{"formula": "amorphous InGaZnO4", "case": "Ga atom (with a share of the trapped electrons; neighbours O at 1.86, 1.88 and 1.97 Å; nearest metal Zn at 2.32 Å; 2.62 Å from the defect) at an O vacancy holding one H (charge -1; as H on metal; the missing O was bonded to 1 Ga and 2 Zn; nearest metals Zn at 1.9 Å, Ga at 2.0 Å, Zn at 2.1 Å, Ga at 2.6 Å and Zn at 2.9 Å)", "xc": "r2SCAN", "remark": "a learned potential made the glass; metals trap two of the electrons, and in HSE06 such forms are almost never as stable as charge +1; includes a lasting rearrangement of the glass", "Δns in the atomic sphere relative to the same atom without the defect": 0.13}